derived from HSE06 under pressure (with r2SCAN's cells and pressures) run on K4MgZnSn2 in C2/m finished: absolute value of dE_g/d ln V in HSE06 = 0.12 eV